Simulation summary

| Crystal | System | Functional | Remark | Result |
|---|---|---|---|---|
| interstitial H near the interface of SiO2 on Si(001) under 1.5% biaxial compression | host a-SiO2, depth from interface 1: 5.7 Å, bonded neighbors: 1 O at q = +1, 1 Si at q = -1 | DFT (r2SCAN) | one site in one model; the same calculation in HSE06 missed its lab check | +1/-1 CTL with respect to the VBM of Si 0.57 eV |
| H interstitial near the Si3N4–Si(001) interface | 0.5 Å into Si from interface 1, 1 N bond(s) at q = +1, 2 Si bond(s) at q = -1 | DFT (r2SCAN) | one site in one model; a metastable level in HSE06; the H stays a proton, with its electrons on the stack's own atoms; the same calculation in HSE06 missed its lab check | 0/-1 CTL with respect to the VBM of Si 0.48 eV |
| O-vacancy defect near the interface between Al2O3 and Si(001) | Al2O3 on the top face of Si(001), site bonded to 3 Al in the amorphous Al2O3, 4.3 Å from interface 1 | HISS | one site in one model; a metastable level in HSE06; includes a wider rearrangement of the stack; an unsure charge correction; the same calculation in HSE06 missed its lab check | +1/0 CTL with respect to the VBM of Si 1.28 eV |
| (001) silicon with a Si4O5N2 overlayer | Si dangling bond (backed by three Si, a model of the Pb1 centre) near the interface, z = 1.1 Å into Si, with z = 0 at interface 2 | DFT (r2SCAN) | one site in one model; one charge is only metastable; the same calculation in HSE06 failed its lab check | +1/0 CTL with respect to the VBM of Si -0.15 eV; 0/-1 CTL with respect to the VBM of Si 0.88 eV |